Simulation summary

According to DD-RSH-CAM, Ru on Ge's site in cristobalite-like GeSe2 [I-42d] has a q_max (stable charge states) of 1 e and a lower end of the stable charge-state range of -3 e. At the r²SCAN with HSE06 band edges level, interstitial C in PbZrO3 [Pbam] (remark: a lower state may be missing; a further charge may be stable) shows a q_max (stable charge states) of 4 e and a lower end of the stable charge-state range of -2 e. At the HSE06 level, interstitial Pt in BN [F4̄3m, cubic] (remark: a lower state may be missing; a further charge may be stable; this method missed its lab check) shows a q_max (stable charge states) of 2 e. According to r²SCAN with HSE06 band edges, an Ag-for-Al substitution in rhombohedral perovskite LaAlO₃ has a q_max (stable charge states) of 2 e and a lower end of the stable charge-state range of -2 e. According to DD-RSH-CAM, a Si-for-As substitution in Ga₇AlAs₈ [F4̄3m, cubic] (site 16e of an ordered alloy, 4 Ga neighbours, ⟨d⟩ = 2.46 Å) (remark: this method missed its lab check) has a q_max (stable charge states) of 0.00 e and a lower end of the stable charge-state range of -1 e. At the DD-RSH-CAM level, C on Zn's site in MgZn7Se8 [F-43m] (an ordered alloy, on the 24g site with 4 Se neighbours at a mean 2.46 Å) shows a q_max (stable charge states) of 2 e and a lower end of the stable charge-state range of -1 e. At the HSE06 level, interstitial H in zinc-blende ZnS shows a q_max (stable charge states) of 1 e and a lower end of the stable charge-state range of -1 e. According to HSE06, a Re-for-Zr substitution in zircon (ZrSiO₄) has a q_max (stable charge states) of 3 e. At the HSE06 level, Sc on Be's site in wurtzite BeO [P63mc] (remark: this method missed its lab check) shows a q_max (stable charge states) of 1 e. According to DD-RSH-CAM, a Ti-for-Al substitution in GaAlSb₂ [P4̄m2, tetragonal] (alloy with ordered site occupancies) (remark: this method missed its lab check) has a q_max (stable charge states) of 0.00 e and a lower end of the stable charge-state range of -1 e. At the HSE06 level, an Au-for-Bi substitution in rhombohedral Bi₂Se₃ (remark: a charge may not be stable; a further charge may be stable; this method missed its lab check) shows a q_max (stable charge states) of 2 e and a lower end of the stable charge-state range of -2 e. According to HSE06, O on Te's site in rhombohedral Bi2Te3 [R-3m] (on the 6c site with 3 Bi + 2 Te neighbours at a mean 3.36 Å) (remark: a charge may not be stable; this method missed its lab check) has a q_max (stable charge states) of 2 e and a lower end of the stable charge-state range of 0.00 e.